2×1-reconstructed silicon (001) surface passivated with hydrogen, neutral Bi atom on Si's site, simulation cell of area 2.36 nm² | r2SCAN+rVV10 | mean length of the Bi atom's bonds to the host (in the ninth atomic layer): 2.63 Å | mean length of the Bi atom's bonds to the host (in the top atomic layer, without that site's H): 2.71 Å